Computed values

r2SCAN+rVV10 predicts that Mg and Hf co-doped wurtzite AlN (16.7% and 16.7% of cation sites, respectively) ((0001) film, ε$_{xx}$ = ε$_{yy}$ = +1%, single SQS cell (Al$_{32}$Mg$_8$Hf$_8$N$_{48}$)) has an effective coordination number of nitrogen of 3.8 and an average bond length of N of 1.948 Å. DFT-PBEsol predicts that O atoms dispersed at random in the lattice interstices of Ru (#194) (N$_{defects}$/N$_{sites}$ = 12.0/100) has a shortest O–O distance of 2.37 Å, a smallest separation between any oxygen atom and its nearest ruthenium neighbour of 1.88 Å and a shortest Ru–Ru distance of 2.32 Å. RPBE//rev-vdW-DF2 predicts that SiH$_2$Cl(ads) on HfSi(210) (Si-term., b < c < a) (remark: the same calculation in rev-vdW-DF2 missed its lab check) has an E$_{form}$ (ref. SiH$_4$(g), HCl(g), H$_2$(g)) of -1.25 eV. r2SCAN+rVV10 gives La- and W-codoped o-HfO$_2$ (Pca2₁), La at 12.5% and W at 6.25% of the cation sublattice (zero external stress, random alloy modelled by one Hf$_{26}$La$_4$W$_2$O$_{64}$ SQS) a mean static dielectric constant at fixed strain of 25.3, an ε$_{11}$^S (static, a = long axis) of 20.7, a clamped static relative permittivity along b of 29.1 and a κ along the polar axis c (static, fixed strain) of 26.2. RPBE//rev-vdW-DF2 predicts that Si-terminated PtSi(011) slab (axes b < a < c) carrying adsorbed SiCl$_2$CH$_3$ (remark: the same calculation in rev-vdW-DF2 missed its lab check) has an E$_f$ (vs. CH$_4$(g), SiH$_4$(g), HCl(g), H$_2$(g)) of -1.68 eV. RPBE//r2SCAN+rVV10 gives the reaction acetone → C3H5O* + H* (by C-H scission) on clean Cu(111) (simulation cell cross-section 0.88 nm²) (remark: not checked against measurements) a reaction energy with the products still adsorbed and the surface annealed, referenced to the separated reactants of 1.18 eV. HSE06 on r2SCAN+rVV10 geometries gives layered hexagonal (held flat) GaN with Mg on 25% of the cation sites and Ta on 12.5% of the cation sites (stress-free, one quasi-random Ga30Mg12Ta6N48 cell) (remark: not checked against measurements) a total energy relative to the wurtzite structure of 218.2 meV per formula unit. DFT-r2SCAN predicts that tetragonal (P42/nmc) HfO2 with Al on 12.5% of the cation sites and compensating vacancies on 3.12% of the O sites (clamped to the polar phase's (001) plane at +2% biaxial strain, in its own lowest orientation, one quasi-random Hf28Al4O62 cell) (remark: not checked against measurements; the tetragonal cell is distorted, and is tetragonal only on average) has a shortest edge length of the pseudo-cubic unit cell of 4.975 Å, an intermediate-length cell edge in the pseudocubic setting of 5.082 Å and a longest pseudocubic lattice constant of 5.383 Å. HSE06 ΔSCF on r2SCAN+rVV10 geometries gives a C atom (in C6H6N; bonded to N and 2 C, and to Y of the surface) of the adsorbed product of the step OH* + aniline → NHPh* + H2O on hydroxylated bixbyite Y2O3(111), with 3.1 bridging OH per nm² (coverage 0.52 per nm²) (remark: its lab check passed, but had no case like this; the product may have lower forms) a C 1s binding energy (referenced to the vacuum level of the adsorbate-free surface, calibrated to one measured line) of 290.06 eV. DFT-HSE06 gives Ti$_3$AlC(001)/m-HfO$_2$(001)/Ti$_3$AlC(001) stack with an interstitial O (in the electrode, 4.1 Å from interface 1, 7.5×10¹³ cm⁻²) (remark: one site in one model; run without spin; only its sign was checked against measurements) an electron injection barrier shift (positive = EWF increase) of -0.01 eV. scalar-relativistic PBE0 gives a pair of neutral Ba and Hg atoms in vacuum (lowest electronic state found, relative to the separated-atom limit) (remark: not checked against measurements) a potential energy of interaction with the atoms 0.9 Å apart of 582.7 eV, a potential energy of interaction with the atoms 1 Å apart of 367.5 eV, a potential energy of interaction with the atoms 1.1 Å apart of 235.0 eV, a potential energy of interaction with the atoms 1.2 Å apart of 153.2 eV, a potential energy of interaction with the atoms 1.3 Å apart of 101.8 eV and a potential energy of interaction with the atoms 1.4 Å apart of 68.74 eV. r2SCAN on r2SCAN+rVV10 geometries predicts that an F atom (bonded to N; one of 3 alike) of gaseous nitrogen trifluoride (NF3) (single molecule in vacuum) has a ground-state Bader charge of F of -0.30 e and a Bader charge on F in the core-hole state, including the charge of the hole of 0.23 e. scalar-relativistic r2SCAN predicts that a pair of neutral Zr and Nb atoms in vacuum (lowest electronic state found, relative to the separated-atom limit) (remark: not checked against measurements; r2SCAN's free Zr atom has a configuration that isn't the lowest in CCSD(T)) has a potential energy of interaction with the atoms 1 Å apart of 190.5 eV, a potential energy of interaction with the atoms 1.1 Å apart of 117.3 eV, a potential energy of interaction with the atoms 1.2 Å apart of 72.02 eV, a potential energy of interaction with the atoms 1.3 Å apart of 43.18 eV, a potential energy of interaction with the atoms 1.4 Å apart of 24.91 eV and a potential energy of interaction with the atoms 1.5 Å apart of 13.34 eV. rev-vdW-DF2 predicts that V_Te + V_Te (adjacent, same plane) in freestanding 1L GaTe (remark: such values missed their lab check) has an E(2-/1-) - E$_{VBM}$ of 1.64 eV, an E$_{CBM}$ - E(2-/1-) of -0.18 eV and a position of the -1/-2 defect transition level relative to E$_{vac}$ of -3.86 eV. DFT-r2SCAN gives an O vacancy holding one H in amorphous In-Ga-Zn oxide (In:Ga:Zn = 4:1:1) (charge +1, with H bonded to In at 1.92 Å, In at 2.03 Å, and 2.73 Å from the nearest O) (remark: a learned potential made the glass; this method's wavenumbers just missed their lab check) a highest harmonic wavenumber of H of 1156 cm-1 and a Bader net charge on hydrogen of -0.47 e. ωB97M-V//ωB97X-D3(BJ) gives the fragmentation of gaseous CF$_3$SH⁺ to CF$_2$SH⁺ and a neutral F atom (parent molecule: trifluoromethanethiol) (remark: not checked against measurements) an E$_{diss}$ at 0 K of 2.08 eV. r2SCAN-D4//PBE0-D3(BJ) gives gaseous ReF5 a broken-symmetry (BS) singlet energy referenced to the triplet of 34.3 kJ mol⁻¹. HSE06 on r2SCAN geometries predicts that an O atom (neighbours Ga at 1.87 Å (which has 4 O), Zn at 1.97 Å (4 O), Zn at 2.18 Å (3 O), In at 2.18 Å (4 O); 2.68 Å from the defect) at an O vacancy holding one H (charge 0; as H on metal; the missing O was bonded to 1 In and 3 Zn; nearest metals Zn at 1.7 Å, Zn at 1.9 Å, Zn at 2.6 Å, In at 2.7 Å and Ga at 3.2 Å) in InGaZnO$_4$ in the amorphous state (remark: not checked against measurements; a learned potential made the glass; this form is never the stable one in HSE06) has an A$_{iso}$(¹⁷O) of -72.9 MHz, a ¹⁷O hyperfine coupling A$_{xx}$ (smallest-magnitude principal value) of -61.1 MHz, an oxygen-17 principal hyperfine parameter A of intermediate magnitude of -61.2 MHz and a largest-magnitude ¹⁷O A-tensor principal component of -96.2 MHz. HISS predicts that an N dangling bond (backed by two Si) near the interface of Si3N4 on Si(111) (0.8 Å into the amorphous Si3N4 from interface 1, Fermi level at the VBM of Si, against H2 molecules) (remark: one site in one model; not checked against measurements) has a ΔE$_f$ (q = 0) from the H-terminated site of 2.38 eV and a ΔE$_f$ (q = -1) from the H-terminated site of 2.67 eV. CCSD(T)//ωB97X-D3(BJ) predicts that the reaction GeCl$_2$(OH)$_2$(g) → GeCl$_2$(OH)(g) + OH(g) (remark: not checked against measurements) has a BDE(0 K) of 4.38 eV. DFT-HSE06 predicts that interstitial Cl in wurtzite CdSe (P63mc) (remark: the guest may have taken a host atom's site) has a d$_{NN}$(Cl–Cd) at q = +2 of 2.68 Å and a d$_{NN}$(Cl–Cd) at q = +1 of 2.62 Å. r2SCAN-D4//ωB97X-D3(BJ) gives the gas-phase ion-pair formation e⁻ + IrCp(CO)(PH3) → Ir(CO)(PH3)⁺ + Cp⁻ + e⁻ (remark: not checked against measurements) a thermochemical threshold at 0 K of 9.76 eV. harmonic transition-state theory on optB88-vdW//rev-vdW-DF2 predicts that the reaction AlH2(acac)* → AlH(acac)* + H* on Al/Ir-terminated IrAl(110) (acac: acetylacetonate) (remark: the same calculation in rev-vdW-DF2 missed its lab check on barriers) has a log10 of the reaction probability per gas-surface collision at 300 °C of 0.0. PBEsol on HSE06 geometries gives Hf on Si's site next to interstitial O in alpha-quartz SiO2 (P3221) (charge -1, spin 1/2, about C1 symmetry) a spin population summed over all Hf atoms of -0.01 electrons, a spin population summed over all O atoms of 1.02 electrons and a spin population summed over all Si atoms of -0.01 electrons.